DFT results

crystal, space group, case, theory, remark, result
clean TiN(100), -, "Si atom (bonded to N and 3 C) of intact adsorbed SiMe3(NMe2), coverage 0.86 per nm²", r2SCAN on r2SCAN+rVV10 geometries, -, ground-state QTAIM charge of Si 2.84 e
"hydroxylated monoclinic HfO2(-111), with 2.3 terminal OH and 2.3 bridging OH per nm²", -, "Si atom (bonded to H and 3 N) of intact adsorbed SiH(NMe2)3, coverage 0.76 per nm²", r2SCAN on r2SCAN+rVV10 geometries, -, "ground-state QTAIM charge of Si 2.96 e; Bader charge on core-ionised Si, counting the hole's positive charge 2.70 e; gain in QTAIM electron population of the adsorbate due to the core hole (exaggerates the charge transfer) 0.12"
"bare NiSi(010), in the setting Pnma, whose b is the shortest axis", -, "surface Si atom (bonded to 4 Ni and Si, and to I of the adsorbate; level with the adsorbate-free surface's top heavy atom; one of 2 alike) beside reacted SiI4 (split into I2Si (on Ni and Si) and 2 × I (on Ni and Si)), coverage 0.89 per nm²", r2SCAN on r2SCAN+rVV10 geometries, "the thin slab distorts; the surface is metastable, as it has a lower form; other products may be lower", "ground-state QTAIM charge of Si 0.55 e; Bader charge on core-ionised Si, counting the hole's positive charge -0.23 e; peak-to-peak variation of the initial-state silicon 2p3/2 shift among like atoms 0.10 eV"
amorphous SiO2 with 4.1 Si-CH3 per nm², -, "Si atom (in a molecule with no bond to the surface; bonded to 3 O and C) of intact adsorbed SiPh(OMe)3, coverage 0.69 per nm²", r2SCAN on r2SCAN+rVV10 geometries, "one small patch, and a learned potential made the glass", "ground-state QTAIM charge of Si 3.10 e; Bader charge on core-ionised Si, counting the hole's positive charge 2.98 e; gain in QTAIM electron population of the adsorbate due to the core hole (exaggerates the charge transfer) 0.05"
Si2N2O, Cmc21, "vacancy of N, charge -1", r2SCAN meta-GGA, the vacancy's electrons may be shared out unevenly, QTAIM charge of a single Si atom 1.2 Å away from the defect centre 2.40 e; QTAIM charge of a single Si atom 1.7 Å away from the defect centre 2.05 e; QTAIM charge of a single Si atom 1.8 Å away from the defect centre 1.90 e; QTAIM charge of a single O atom 2.5 Å away from the defect centre -1.64 e; ⟨q_Bader⟩ over 3 N atoms at 2.7 Å from the defect centre -2.29 e; QTAIM charge of a single O atom 2.7 Å away from the defect centre -1.65 e
(2×1)-reconstructed Si₀.₅Ge₀.₅(100) with each dimer atom capped by a single H, -, "surface Si atom (bonded to Si and Ge, and to 2 F of the adsorbate; 0.6 Å below the adsorbate-free surface's top heavy atom) beside reacted ClF3 (split into Cl (on Si) and 3 × F (on Si)), coverage 0.82 per nm²", r2SCAN on r2SCAN+rVV10 geometries, one random arrangement of the alloy; other products may be lower, "ground-state QTAIM charge of Si 1.68 e; Bader charge on core-ionised Si, counting the hole's positive charge 1.19 e"
clean (100) surface of silicon with p(2×2) ordering of buckled dimers, -, "surface Si atom (bonded to 3 Si, and to O of the adsorbate; 0.4 Å below the adsorbate-free surface's top heavy atom) beside reacted W(CO)6 (split into C5O5W (on Si) and CO (on Si)), coverage 0.85 per nm²", r2SCAN on r2SCAN+rVV10 geometries, other products may be lower, "ground-state QTAIM charge of Si 0.21 e; Bader charge on core-ionised Si, counting the hole's positive charge -0.53 e"
clean W(110), -, "Si atom (in C5H16NSi2; bonded to N and 2 C, and to 2 W of the surface) of reacted SiMe3(NHSiMe3) (split into C5H16NSi2 (on W) and CH3 (on W)), coverage 0.88 per nm²", r2SCAN on r2SCAN+rVV10 geometries, other products may be lower, "ground-state QTAIM charge of Si 1.87 e; Bader charge on core-ionised Si, counting the hole's positive charge 1.20 e; gain in QTAIM electron population of the adsorbate due to the core hole (exaggerates the charge transfer) 0.91"